- triclinic GeN8Si4Sn (space group P1), uniaxial strain ∥ [100]: -1.2%: PBEsol longest distance from Si to its first shell of neighbours 1.812 Å, mean transverse strain 0.252 %
- Hf2Ni3Si4 (space group Cmce), +2% biaxial strain in the (001) plane: PBE longest distance from Si to its first shell of neighbours 2.849 Å, strain normal to the (001) plane -1.369 %
- orthorhombic ordered Sn0.5Si0.5O2 (space group Pmn2_1), (001)-plane biaxial strain: -2.4%: PBE longest distance from Si to its first shell of neighbours 1.888 Å, strain normal to the (001) plane 2.672 %
- HfSi2N4 (space group Pm), -2% uniaxial strain along [010]: LDA longest distance from Si to its first shell of neighbours 1.824 Å, mean transverse strain 0.437 %